Simulation summary

| compound | space group | functional | remark | excess enthalpy over a mechanical mixture of R3m LiGeP and R3m LiGeAs [meV per atom] |
|---|---|---|---|---|
| ordered LiGeAs0.25P0.75 | R3m | DFT (LDA) | doubtful: it includes the strain energy of another functional's geometry | 3.032 |
| ordered LiGeAs0.75P0.25 | R3m | DFT (LDA) | doubtful: it includes the strain energy of another functional's geometry | 2.679 |